{"formula": "Ti6Ga2C", "sg": "P4/mmm", "xc": "r²SCAN", "enthalpy of formation [eV atom⁻¹]": -0.6}